We ran HSE06-D3(BJ)//r2SCAN+rVV10 on the reaction Ga(CH3)3* → Ga vacancy + Ga(CH3)3(g) at a top Ga atom (originally bonded to 6 F) on sixfold-coordinated site on GaF$_3$(01$\bar{1}$2) (cell area 2.01 nm²) (remark: not checked against measurements; a state may be metastable) and found that its desorption energy (E$_{des}$) of the etch product is 2.84 eV. When the reaction Hf(acac)3* + F* → HfF(acac)3(g) at the added Hf atom (originally bonded to 6 F) on (100) surface of HfF$_4$ with one extra HfF$_4$ unit (cell area 1.52 nm²) is calculated with rev-vdW-DF2//r2SCAN+rVV10 (remark: not checked against measurements; a state may be metastable; crowded by its periodic images), the desorption energy (E$_{des}$) of the etch product is 2.83 eV. When the reaction Al(CO)* + 3 F* → Al vacancy + AlF3(CO)(g) at a top Al atom (originally bonded to 5 F) on alpha-AlF$_3$(11$\bar{2}$0) (cell area 1.39 nm²) is calculated with HSE06-D3(BJ)//r2SCAN+rVV10 (remark: not checked against measurements), the desorption energy (E$_{des}$) of the etch product is 3.99 eV. When the reaction Al(hfac)* + 2 F* → Al vacancy + AlF2(hfac)(g) at a top Al atom (originally bonded to 3 O and 3 F) on fluorinated α-Al2O3(0001), with 15.3 F per nm² (1.37 nm² cell) is calculated with rev-vdW-DF2//r2SCAN+rVV10 (remark: not checked against measurements; a state may be metastable), the desorption energy (E$_{des}$) of the etch product is 1.45 eV. We ran RPBE//r2SCAN+rVV10 on the reaction Hf(CF3COO)2* + 2 F* → Hf vacancy + HfF2(CF3COO)2(g) at a top Hf atom (originally bonded to 6 F) on HfF4(100) (1.52 nm² cell) (remark: not checked against measurements) and found that its desorption energy (E$_{des}$) of the etch product is 0.57 eV. When the reaction Zn(CO)2* + 2 F* → Zn vacancy + ZnF2(CO)2(g) at a top Zn atom (originally bonded to 5 F) on ZnF$_2$(110) (cell area 1.65 nm²) is calculated with ωB97M-V//r2SCAN+rVV10 (remark: not checked against measurements; a state may be metastable), the desorption energy (E$_{des}$) of the etch product is 3.05 eV. When the reaction HfCl3* + F* → Hf vacancy + HfFCl3(g) at a top Hf atom (originally bonded to 6 F) on HfOF$_2$ (amorphous) (cell area 1.39 nm²) is calculated with rev-vdW-DF2//r2SCAN+rVV10 (remark: not checked against measurements; one site of one small amorphous model), the desorption energy (E$_{des}$) of the etch product is 2.04 eV. We ran HSE06-D3(BJ)//r2SCAN+rVV10 on the reaction LaBr2* + F* → La vacancy + LaFBr2(g) at a top La atom (originally bonded to 9 F) on LaF$_3$(0001) (cell area 1.33 nm²) (remark: not checked against measurements) and found that its desorption energy (E$_{des}$) of the etch product is 6.48 eV. When the reaction InH* + 2 F* → In vacancy + InHF2(g) at a top In atom (originally bonded to 3 O and 3 F) on surface-fluorinated bixbyite In$_2$O$_3$(111) (F coverage: 3.4 atoms/nm²) (cell area 1.78 nm²) is calculated with RPBE//r2SCAN+rVV10 (remark: not checked against measurements; a state may be metastable), the desorption energy (E$_{des}$) of the etch product is 2.65 eV. When the reaction Ni(NH3)* + 2 Cl* → NiCl2(NH3)(g) at the added Ni atom (originally bonded to 4 Cl) on (10$\bar{1}$4) surface of NiCl$_2$ with one extra NiCl$_2$ unit (cell area 1.44 nm²) is calculated with rev-vdW-DF2//r2SCAN+rVV10 (remark: not checked against measurements), the desorption energy (E$_{des}$) of the etch product is 1.60 eV. We ran rev-vdW-DF2//r2SCAN+rVV10 on the reaction La(hfac)* + 2 Cl* → La vacancy + LaCl2(hfac)(g) at a top La atom (originally bonded to 8 Cl) on LaCl$_3$(10$\bar{1}$0) (cell area 1.96 nm²) (remark: not checked against measurements) and found that its desorption energy (E$_{des}$) of the etch product is 4.08 eV. We ran r2SCAN+rVV10 on the reaction Hf(acnac)* + 3 F* → Hf vacancy + HfF3(acnac)(g) (acnac = 4-iminopent-2-en-2-olate) at a top Hf atom (originally bonded to already come out onto the surface, 6.3 Å from its site, and has 6 F) on fluorinated monoclinic HfO2(-111), with 18.3 F per nm² (in a rebuilt form of the surface, 1.31 nm² cell) (remark: not checked against measurements; the surface has many rebuilt forms, and lower ones may exist; the surface is metastable, as it has a lower form) and found that its desorption energy (E$_{des}$) of the etch product is 3.47 eV. When the reaction Y(CH3)* + 2 F* → Y vacancy + YF2(CH3)(g) at a top Y atom (originally bonded to 8 F) on YF$_3$(010) (cell area 1.66 nm²) is calculated with RPBE//r2SCAN+rVV10 (remark: not checked against measurements), the desorption energy (E$_{des}$) of the etch product is 3.20 eV. We ran RPBE//r2SCAN+rVV10 on the reaction Sc(CO)* + 3 F* → Sc vacancy + ScF3(CO)(g) at a top Sc atom (originally bonded to 5 F) on ScF3(100) at its fivefold site (1.62 nm² cell) (remark: not checked against measurements; the vacancy's form may be peculiar to r2SCAN+rVV10) and found that its desorption energy (E$_{des}$) of the etch product is 4.49 eV. We ran rev-vdW-DF2//r2SCAN+rVV10 on the reaction Cu(TMEDA)* + 2 Cl* → Cu vacancy + CuCl2(TMEDA)(g) (TMEDA = tetramethylethylenediamine) at a top Cu atom (originally bonded to 4 Cl) on CuCl2(001) (1.67 nm² cell) (remark: not checked against measurements; a lower magnetic state may exist; a state may be metastable; its electronic state is in doubt) and found that its desorption energy (E$_{des}$) of the etch product is 2.36 eV. When the reaction Ga(OCH3)* + 2 F* → Ga vacancy + GaF2(OCH3)(g) at a top Ga atom (originally bonded to 3 F and 2 O) on β-Ga$_2$O$_3$(010) slab with a fluorinated surface holding 11.6 F per nm² (cell area 1.37 nm²) is calculated with ωB97M-V//r2SCAN+rVV10 (remark: not checked against measurements; the surface is metastable, as it has a lower form), the desorption energy (E$_{des}$) of the etch product is 5.32 eV. When the reaction Zr(CH3CN)* + 4 F* → Zr vacancy + ZrF4(CH3CN)(g) at a top Zr atom (originally bonded to 6 F) on β-ZrF4(100) (1.54 nm² cell) is calculated with ωB97M-V//r2SCAN+rVV10 (remark: not checked against measurements), the desorption energy (E$_{des}$) of the etch product is 4.27 eV. We ran HSE06-D3(BJ)//r2SCAN+rVV10 on the reaction Zn(tfac)2* + 2 H* (on O) → Zn vacancy holding 2 H + Zn(tfac)2(g) (tfac = trifluoroacetylacetonate) at a top Zn atom (originally bonded to 3 O) on clean wurtzite ZnO(10$\bar{1}$0) surface (cell area 1.34 nm²) (remark: not checked against measurements; a state may be metastable; crowded by its periodic images) and found that its desorption energy (E$_{des}$) of the etch product is 3.07 eV. We ran rev-vdW-DF2//r2SCAN+rVV10 on the reaction Hf(HCOO)3* + F* → Hf vacancy + HfF(HCOO)3(g) at a top Hf atom (originally bonded to already come out onto the surface, 6.3 Å from its site, and has 6 F) on fluorinated m-HfO$_2$($\bar{1}$11) with 18.3 F/nm² (restructured surface, 1.31 nm² supercell) (remark: not checked against measurements; the surface has many rebuilt forms, and lower ones may exist; the surface is metastable, as it has a lower form) and found that its desorption energy (E$_{des}$) of the etch product is 3.19 eV. We ran r2SCAN+rVV10 on the reaction Ag* + Cl* → Ag vacancy + AgCl(g) at a top Ag atom (originally bonded to 4 Cl) on AgCl(100) (1.81 nm² cell) (remark: not checked against measurements; the whole slab distorted, so it may not be the real surface) and found that its desorption energy (E$_{des}$) of the etch product is 3.09 eV. We ran HSE06-D3(BJ)//r2SCAN+rVV10 on the reaction Ti* + 4 F* → Ti vacancy + TiF4(g) at a top Ti atom (originally bonded to 4 O and 2 F) on anatase TiO$_2$(101) fluorinated to 10.3 F per nm² (cell area 1.16 nm²) (remark: not checked against measurements) and found that its desorption energy (E$_{des}$) of the etch product is 3.62 eV. When the reaction Ni(acac)2* → Ni vacancy + Ni(acac)2(g) at a top Ni atom (originally bonded to 5 F) on NiF2(110) (1.20 nm² cell) is calculated with RPBE//r2SCAN+rVV10 (remark: not checked against measurements; another spin state is close in energy; crowded by its periodic images), the desorption energy (E$_{des}$) of the etch product is -0.90 eV. When the reaction Zr(C2H5)* + 3 F* → Zr vacancy + ZrF3(C2H5)(g) at a top Zr atom (originally bonded to already come out onto the surface, 6.4 Å from its site, and has 6 F) on fluorinated monoclinic ZrO2(-111), with 18.0 F per nm² (in a rebuilt form of the surface, 1.33 nm² cell) is calculated with HSE06-D3(BJ)//r2SCAN+rVV10 (remark: not checked against measurements; includes a rearrangement of the surface; the surface has many rebuilt forms, and lower ones may exist; the surface is metastable, as it has a lower form), the desorption energy (E$_{des}$) of the etch product is 2.36 eV. We ran rev-vdW-DF2//r2SCAN+rVV10 on the reaction Mg(PMe3)* + 2 F* → Mg vacancy + MgF2(PMe3)(g) at a top Mg atom (originally bonded to 5 F) on MgF$_2$(110) (cell area 1.58 nm²) (remark: not checked against measurements) and found that its desorption energy (E$_{des}$) of the etch product is 5.67 eV.